Calculated properties

[GFN1-xTB (tight binding)] tetragonal AgCu2I4 (P-42m, no. 111): lowest optical phonon at the zone centre (negative if imaginary) = 45.81 cm⁻¹
[SevenNet-0 (machine-learned potential)] K2CdH4 (I4/mmm): lowest optical phonon at the zone centre (negative if imaginary) = -298.9 cm⁻¹
[PET-OMat-S (machine-learned potential)] monoclinic Zr2Ta2NbCo (C2/m, no. 12): lowest optical phonon at the zone centre (negative if imaginary) = 55.73 cm⁻¹
[DFT (PBEsol)] WIr2Co (Ama2): lowest optical phonon at the zone centre (negative if imaginary) = 99.75 cm⁻¹
[DFT (PBEsol)] Y2RuZnC (P4/mmm): lowest optical phonon at the zone centre (negative if imaginary) = 46.54 cm⁻¹
[PET-OMAD-S (machine-learned potential)] Sn5Se5S (Cm): lowest optical phonon at the zone centre (negative if imaginary) = 52.40 cm⁻¹
[PET-OMat-S (machine-learned potential)] trigonal FeCo9Pt2 (P3m1, no. 156): lowest optical phonon at the zone centre (negative if imaginary) = 30.23 cm⁻¹
[DFT (PBEsol)] MgTl2P2 (P63/mmc): lowest optical phonon at the zone centre (negative if imaginary) = 17.15 cm⁻¹
[DFT-LDA] Sc2MnAgC (P4/mmm) (remark: not the ground state; doubtful): lowest optical phonon at the zone centre (negative if imaginary) = 104.0 cm⁻¹
[r2SCAN meta-GGA] KHSe (P21/m) (remark: doubtful: it relaxed to a cell whose proportions differ from the given one's by over 8%): lowest optical phonon at the zone centre (negative if imaginary) = 39.50 cm⁻¹
[PET-OMAD-S (machine-learned potential)] trigonal VMo5N3 (P3m1, no. 156): lowest optical phonon at the zone centre (negative if imaginary) = 75.10 cm⁻¹
[DFT (PBEsol)] tetragonal Rb3NbO8 (I-42m, no. 121): lowest optical phonon at the zone centre (negative if imaginary) = 32.78 cm⁻¹, mean electronic relative permittivity = 2.836, long-wavelength refractive index (mean over directions) = 1.684, birefringence (extraordinary less ordinary index) = -0.010